DFT results

DFT (r2SCAN) predicts that Y6BiAs2S3 (P-1) has a DOS within ~0.4 eV of EF of 0.329 states/eV per atom.
r2SCAN+D3(BJ)-ATM+SOC gives the (110) surface plane of W4VTa3 (P4/mmm) (thickness t = 6.7 Å) a work function of 4.84 eV.
vdW-DF3-opt2 gives the point defect K_La in Al2Fe2La2C (C2/m) (1-in-8 replacement) a DOS within ~0.4 eV of EF of 0.779 states/eV per atom.
DFT (r2SCAN) predicts that the (100) surface plane of AlSc4YN6 (C2/m) (thickness t = 14.2 Å) has an ionisation energy of 3.15 eV.
SevenNet-l3i5 (machine-learned potential) predicts that Ge3SnSi4 (Cm) has an atomic volume of 23.1 Å^3/atom.
DFT (r2SCAN) gives a (10-10) surface slab of Ag5Pt (~13 Å slab cut parallel to the {11-20} planes of the hexagonal parent structure) a work function of 4.25 eV.
DFT-PBEsol predicts that Ag2CaSr (P4/mmm) has a lowest zone-center optical phonon frequency (negative if imaginary) of 66.06 1/cm.
DFT-PBEsol gives Zn2HgMgTe4 (P3m1) an atomic volume of 30.8 Å^3/atom.
vdW-DF2 predicts that Sn2BaO3 (Cmcm) has a computed band gap of 1.10 eV.
HSE06+D3 predicts that a sheet of Y2CI2 (P-3m1) (1 layer) has a me* of 0.34 m_e.
DFT (r2SCAN) gives a neutral O vacancy (6-fold site) in Sr6NbO8 (Fm-3m) (30-atom cell, from the pure elements) an E_f of 7.11 eV.
hybrid DFT (HSE06) gives a neutral Pt vacancy (next to 5 Se and 1 Te) in Pt4SSe4Te3 (Cm) (24-atom cell) a DOS within ~0.4 eV of EF of 0.216 states/eV per atom.